First-principles data

rev-vdW-DF2 gives the band of the symmetric N-H stretch of hydrogen-bonded NH2 bonded to Ru and Si (one mode per cell) at the reacting site after the step Ru(dmbd)(CO)3 → Ru(dmbd)(CO)2* + CO (dmbd = 2,3-dimethylbutadiene) on (0001)-oriented β-Si₃N₄ with 6.0 NH₂ and 6.0 NH surface species per nm² (cell area 1.5 nm²) (remark: such values missed their lab check in r2SCAN+rVV10; the product may have lower forms) a harmonic wavenumber of 3263 cm-1. G0W0@ωB97X-D3(BJ)//ωB97X-D3(BJ) predicts that gaseous Rh(CO)4 (name: tetracarbonylrhodium) (remark: not checked against measurements) has a binding energy of occupied level 7 (counted from the highest, with levels of like energy grouped) of 16.2 eV, a binding energy of occupied level 8 (counted from the highest, with levels of like energy grouped) of 16.2 eV, a binding energy of occupied level 9 (counted from the highest, with levels of like energy grouped) of 16.5 eV, a binding energy of occupied level 10 (counted from the highest, with levels of like energy grouped) of 16.6 eV, a binding energy of occupied level 11 (counted from the highest, with levels of like energy grouped) of 16.9 eV and a binding energy of occupied level 12 (counted from the highest, with levels of like energy grouped) of 19.2 eV. PBEsol (partly with r2SCAN force constants) + T-matrix gives Y on Zn's site in ZnInGaO4 (R3m) (ordered model, charge +1) (remark: not checked against measurements; the defect's scattering is probably a little low; a charged defect's resonance can depend on the cell's size; the real, disordered material conducts heat much less well) a lowest resonant phonon-scattering frequency (sharp or broad, from the scattering phase shifts) of 5.2 THz. hybrid DFT (HSE06) gives a N-on-O substitution (N_O) in Hf1 O4 Zr1 (Pc) (on the O sublattice with 2 Hf and 2 Zr neighbours, average bond length 2.19 Å, total magnetization 1 μB for q = +4 and 0 μB for q = +3) (remark: it has rearranged away from the named sites; one charge is never the lowest (negative U); such values missed their lab check) a relaxation energy (charge +4, from the geometry of charge +3) of 1.36 eV, a Huang Rhys factor (charge +4, from the geometry of charge +3) of 38, an effective phonon energy (charge +4, along the +4/+3 configuration coordinate) of 31 meV, a relaxation energy (charge +3, from the geometry of charge +4) of 1.48 eV, a Huang Rhys factor (charge +3, from the geometry of charge +4) of 39 and an effective phonon energy (charge +3, along the +4/+3 configuration coordinate) of 34 meV. HSE06-D3(BJ)//r2SCAN+rVV10 gives a neutral S atom on Si's site in Si(001)-(2×1):H at an in-plane strain of −1.5% (2.29 nm² surface cell) (remark: r2SCAN+rVV10 missed its lab check) a segregation energy from the ninth atomic layer to the third atomic layer (between the dimer rows) (negative if favourable) of -0.03 eV, a segregation energy from the ninth atomic layer to the fourth atomic layer (between the dimer rows) (negative if favourable) of 0.10 eV, a segregation energy from the ninth atomic layer to the fourth atomic layer (under a dimer row) (negative if favourable) of 0.02 eV and a segregation energy from the ninth atomic layer to the sixth atomic layer (negative if favourable) of -0.01 eV. hybrid DFT (HSE06) predicts that interstitial H near the interface of Al2O3 on cation-terminated In0.5Ga0.5As(001) (0.1 Å into the amorphous Al2O3 from interface 1, the upper cation-terminated (001) face of In0.5Ga0.5As against Al2O3, bonded to 1 O at charge +1, bonded to 1 O at charge -1) (remark: one site in one model; one charge is only metastable; the H stays a proton, with its electrons on the stack's own atoms; its depth differs with its charge; this method missed its lab check; includes rebonding) has a vertical level above valence band of In0.5Ga0.5As (charge 0 to +1) of 0.25 eV, a relaxation energy after the vertical transition (charge 0 to +1) of 1.07 eV and a mass-weighted displacement ΔQ between the charge states (+1/0) of 12.7 amu^½ Å. rev-vdW-DF2 predicts that the band of the C-C stretch of CH3 bonded to C (the 3rd highest in wavenumber of 3 such; 2 modes per cell) at the reacting site after the step Si-H* + Mo(NtBu)2(NMe2)2 → Si-Mo(NtBu)2(NMe2)* + HNMe2 on Si(100)-(2×1) with the dangling bond of each dimer atom saturated by H (cell area 1.2 nm²) (remark: the product may have lower forms) has a harmonic wavenumber (intensity-weighted mean) of 793 cm-1. harmonic transition-state theory on r2SCAN+rVV10//rev-vdW-DF2 gives the reaction Me-amd* → CH3NC(CH3)NCH2* + H* on Ni/Si-terminated NiSi(010) (axes b < a < c) (Me-amd: N,N'-dimethylacetamidinate) (remark: the same calculation in rev-vdW-DF2 missed its lab check on barriers; the barrier may be too low, as DFT didn't follow the whole path) a log10 of the forward rate constant in s⁻¹ (200 °C) of 1.8, a log10 of the forward rate constant in s⁻¹ (300 °C) of 3.6, a log10 of the forward rate constant in s⁻¹ (400 °C) of 5.0 and a log10 of the backward rate constant in s⁻¹ (300 °C, per site at unit coverages) of -1.3. PBE0-D3(BJ)/SMD//B3LYP-D4 with no outer waters predicts that the aqueous conversion of [VO(C2HO4)(C2H2O4)(OH)(H2O)2]⁺ (distorted octahedral, singlet, ligand bound by 2 carboxyl O, protonated at carboxyl O ×3) to [VO(C2HO4)(C2H2O4)(OH)(H2O)]⁺ (octahedral, singlet, ligand bound by 3 carboxyl O, protonated at carboxyl O ×3) (balanced by liquid water; ligand, in any protonation state: oxalate) (remark: not checked against measurements) has a standard Gibbs energy change at 25 °C of -0.6 kJ/mol. DFT (r2SCAN) gives interstitial hydrogen near the interface between Si₃N₄ and Si(111) (0.6 Å from interface 1 on the amorphous Si₃N₄ side, Fermi level at the Si VBM, H₂ molecules as reference, 1 N neighbours (q = +1), 1 Si neighbours (q = -1)) (remark: one site in one model; not checked against measurements) a formation energy (charge -1) of 1.37 eV. transition-state theory on RPBE with r2SCAN+rVV10's prefactor predicts that a single B adatom on clean ZrN(100) (remark: the same calculation in r2SCAN+rVV10 missed its lab check on barriers; the program warned about an electronic state) has a rate per path of hopping in the easiest direction (25 °C) of 7.5e-23 s⁻¹, a rate per path of hopping in the easiest direction (100 °C) of 8.5e-16 s⁻¹, a rate per path of hopping in the easiest direction (250 °C) of 9.6e-08 s⁻¹ and a rate per path of hopping in the easiest direction (400 °C) of 0.0029 s⁻¹. LAK on r2SCAN geometries predicts that an O atom (bonded to 1 In and 3 Zn; 3.55 Å from the defect) at an O vacancy (charge +2; the missing O was bonded to 3 In; nearest metals In at 2.1 Å, In at 2.3 Å, In at 2.4 Å, In at 3.0 Å and In at 3.2 Å) in amorphous indium gallium zinc oxide with an atomic ratio of In:Ga:Zn = 5:1:6 (remark: such values missed their lab check; a learned potential made the glass) has a quadrupole coupling C_Q of ¹⁷O of -2.38 MHz.